First-principles data

Q: What does GGA-PBEsol give for the (10-10) surface of InAlO3 in P63/mmc (5.6 Å film)?
A: The electron affinity (EA) is 4.50 eV.

Q: What does LDA give for a (110)-oriented surface of nantokite (CuCl) (9.4 Å thick film)?
A: The electron affinity (EA) is 4.39 eV.

Q: What does GGA-PBEsol give for monoclinic Sn2Ge3SeTe4(010) surface in Cm, #8 (6.3 Å thick film) (remark: doubtful: the k-mesh, or the interpolation on it, may be too coarse)?
A: The electron affinity (EA) is 4.24 eV.

Task: estimate the GGA-PBEsol result for rhombohedral ordered Mg0.5Hg0.5Te(11-20) surface in R3m, #160 (6.9 Å thick film).
Answer: electron affinity (EA) 3.98 eV